| crystal | space group | system | functional | formation energy from the elements [eV per atom] | measured |
|---|---|---|---|---|---|
| Sr2Zn2SiN4 | I-42m | - | r2SCAN | -0.57 | - |
| Na3MgTaO5 | P-1 | - | r2SCAN+rVV10 | -2.63 | - |
| PdIn2SiSe6 | P-1, #2 | - | r2SCAN+rVV10 | -0.53 | - |
| Ni7B | Cmcm, #63 | - | r2SCAN | -0.04 | - |
| Ta2O5 | I41/amd | - | r2SCAN+U+rVV10 | -3.15 | Ta2O5 (phase not stated): formation enthalpy -2090 kJ/mol (298 K) |
| alpha-iron disilicide | - | - | OFR2 | -0.33 | formation enthalpy -77.8 kJ/mol, or -0.269 eV/atom (tetragonal) |
| CoPt2IrTe6 | P2/m | no spin | r2SCAN+rVV10 | -0.29 | - |
| Cu2HfO3 | P4/nmm, #129 | - | r2SCAN | -1.88 | - |
| Rb3MnGa2O6(OH)4 | P2 | - | r2SCAN | -1.58 | - |
| BaYCuO3 | C2/m, #12 | - | r2SCAN | -2.64 | - |
| Mg3ZrO5 | Pc, #7 | - | r2SCAN | -3.19 | - |
| Mn2SiTe4 | Pccm, #49 | - | r2SCANh | -0.45 | - |
| Cu2ZrRuO6 | C2/m, #12 | - | r2SCAN | -1.47 | - |
| TbCoIn2 | Pmma | - | r2SCAN | -0.37 | - |
| CuBe2GaS4 | I-4, #82 | - | r2SCAN | -0.95 | - |
| YGa3N4 | P63mc | - | r2SCAN | -0.83 | - |
| Be4As2S | I-4m2 | - | r2SCAN+rVV10 | -0.45 | - |
| GeNb2O7 | Pnma, #62 | - | r2SCAN+rVV10 | -2.57 | - |
| La2AlO4 | I4/mmm | - | r2SCAN | -3.39 | - |
| Fe3CoAl4 | P4/mmm, #123 | - | r2SCAN | -0.30 | - |
| BaTeO2(SO4) | P21 | - | r2SCAN+rVV10 | -2.01 | - |
| Be3B6C2 | R-3c | - | r2SCAN | 0.32 | - |
| In3WN5 | P-1, #2 | - | r2SCAN | -0.12 | - |
| ClF5 | Pnma | - | r2SCAN | -0.66 | - |
| Cs2RbAg3Bi2 | R-3m | - | r2SCAN | -0.32 | - |
| PbFe6O10 | F23, #196 | - | r2SCAN+U | -1.52 | - |
| Li8NbSe6 | R-3 | - | r2SCAN | -1.26 | - |
| ScTeI7 | P21/c | - | r2SCAN+rVV10 | -0.70 | - |
| TiIr2O6 | P21/c, #14 | - | r2SCAN | -1.73 | - |
| VO2(B) | C2/m | - | r2SCAN+U | -2.46 | VO2 (alpha, monoclinic, P21/c): formation enthalpy -717.6 kJ/mol (298 K) |
| Sr12Pb4Po3Te13 | Im-3m, #229 | - | r2SCAN+rVV10 | -1.59 | - |
| Mg3Mn2N4 | P42/n | - | r2SCAN | -0.78 | - |